C5Ta2WZr2 (C2/m)
functional: vdW-DF3-opt1
near-Fermi-level density of states (DOS, window half-width ≈ 0.4 eV): 0.286 states/eV per atom

C6HfTa5 (C2/m), C_i^× defect, 36-atom cell
functional: HSE06
near-Fermi-level density of states (DOS, window half-width ≈ 0.4 eV): 0.220 states/eV per atom